Q: What does r2SCAN give for Ba7EuZr2Ti6O24 (space group R3m)?
A: The mass per unit volume is 6.11 g/cm3, the signed distance to the hull of all other phases (positive above) is 10 meV per atom and the crystal binding energy relative to isolated atoms is 6.55 eV per atom.

Task: estimate the r2SCAN result for Sc2Hf3MoN6 (space group C2/m).
Answer: mass per unit volume 9.92 g/cm3, signed distance to the hull of all other phases (positive above) 4 meV per atom, crystal binding energy relative to isolated atoms 6.96 eV per atom and DOS at E_F 0.02 per eV per atom

Task: estimate the r2SCAN result for BaLa2GeS2 (space group P-3m1).
Answer: mass per unit volume 5.09 g/cm3, signed distance to the hull of all other phases (positive above) 35 meV per atom, crystal binding energy relative to isolated atoms 5.22 eV per atom and DOS at E_F 0.13 per eV per atom

Q: What does r2SCAN give for Fe2Al3 (space group #139)?
A: The mass per unit volume is 5.15 g/cm3, the signed distance to the hull of all other phases (positive above) is 56 meV per atom, the crystal binding energy relative to isolated atoms is 4.22 eV per atom and the DOS at E_F is 0.54 per eV per atom.

Task: estimate the optB86b-vdW result for Mg2IrSi (space group #160).
Answer: mass per unit volume 6.56 g/cm3, signed distance to the hull of all other phases (positive above) 105 meV per atom and DOS at E_F 0.25 per eV per atom

Q: What does r²SCAN+rVV10 give for Cs5Cd4As2Te2I3 (space group #123)?
A: The mass per unit volume is 5.26 g/cm3, the signed distance to the hull of all other phases (positive above) is -8 meV per atom and the crystal binding energy relative to isolated atoms is 2.62 eV per atom.

Q: What does r²SCAN+U give for BaCdO2 (space group #115)?
A: The mass per unit volume is 6.50 g/cm3.

Task: estimate the PBEsol result for Nd2Ir2O7 (space group #227).
Answer: mass per unit volume 9.44 g/cm3, signed distance to the hull of all other phases (positive above) -1 meV per atom and DOS at E_F 0.54 per eV per atom